monoclinic ZrO2 in P21/c, Mn on Zr's site, charge +1, spin 2, about C1 symmetry, nucleus: Mn with 6 O at 1.83 to 2.05 Å, part of the defect and with the most spin by PBEsol on HSE06 geometries -> net spin on the atom (in its Voronoi cell) 2.740 electrons
o-HfO₂ in Pca2₁, Hf-site Zr next to Hf-site Ti, charge +1, spin 1/2, about C1 symmetry, nucleus: Hf with 7 O at 2.09 to 2.23 Å, 2.14 Å from the atom with the most spin by HSE06 (remark: a lower, rearranged state exists; the electron may be partly the host's own) -> net spin on the atom (in its Voronoi cell) -0.008 electrons, net p spin on the atom (in its PAW sphere) -0.001 electrons, net d spin on the atom (in its PAW sphere) -0.008 electrons
4H-SiC in P6₃mc, C-site P next to Si-site Mg, 4H polytype, charge 0, spin 1/2, on the quasi-cubic site of C and the quasi-cubic site of Si, about Cs symmetry, nucleus: Si with 4 C at 1.85 to 1.89 Å, 1.85 Å from the atom with the most spin, mean of 2 alike by r2SCAN on HSE06 geometries -> net spin on the atom (in its Voronoi cell) -0.002 electrons
Si, substitutional Cl, charge 0, spin 1/2, about C1 symmetry, nucleus: Si with 3 Si at 2.31 to 2.32 Å, with the most spin by DD-PBE0 on HSE06 geometries (remark: may be spin-contaminated) -> net spin on the atom (in its Voronoi cell) 0.410 electrons